| Compound | Space group | Method | Remark | Result | experiment |
|---|---|---|---|---|---|
| Cu2MgSiTe4 | I-42m, no. 121 | HSE06 hybrid DFT | - | theoretical least direct gap 1.64 eV | - |
| BaMg2F6 | P4/mmm, no. 123 | r2SCAN+rVV10 | - | theoretical least direct gap 8.09 eV | - |
| ScTeI | P21/m, no. 11 | HSE06 hybrid DFT | - | theoretical least direct gap 2.13 eV | - |
| ordered ZrSe1.5S1.5 | Pm, no. 6 | HSE06 hybrid DFT | - | theoretical least direct gap 1.34 eV | - |
| LiRhS2 | R-3m, no. 166 | HSE06 hybrid DFT | - | theoretical least direct gap 2.23 eV | - |
| Cu6SnWS8 | F-43m, no. 216 | HSE06 hybrid DFT | - | theoretical least direct gap 1.60 eV | - |
| DyCuOSe | P4/nmm, no. 129 | HSE06 hybrid DFT | 4f levels left out | theoretical least direct gap 2.50 eV | - |
| Ba3N2O2(OH)4 | P-1, no. 2 | HSE06+D3 | - | theoretical least direct gap 4.62 eV; density 4.50 g/cm³; energy above competing phases 90 meV/atom | - |
| Na3AgBr4 | Pm-3m, no. 221 | HSE06 hybrid DFT | - | theoretical least direct gap 4.08 eV | - |
| cubic LiZnSb | - | HSE06 hybrid DFT | - | theoretical least direct gap 1.60 eV | - |
| scheelite-type CaZnF4 | - | HSE06 hybrid DFT | - | theoretical least direct gap 7.84 eV | - |
| LiCaN | P4/nmm, no. 129 | HSE06 hybrid DFT | - | theoretical least direct gap 2.44 eV | - |
| Th3N4 | R-3m | HSE06 hybrid DFT | - | theoretical least direct gap 2.84 eV; density 10.63 g/cm³ | density 10.55 g/cm³ (hexagonal, X-ray) |
| Cs2HgO2 | I4/mmm, no. 139 | HSE06 hybrid DFT | - | theoretical least direct gap 3.58 eV | - |
| KSn2F5 | I4/mmm, no. 139 | HSE06 hybrid DFT | - | theoretical least direct gap 4.36 eV | - |
| ordered Cs0.5Rb0.5Br3 | P21/m, no. 11 | HSE06 hybrid DFT | - | theoretical least direct gap 3.37 eV | - |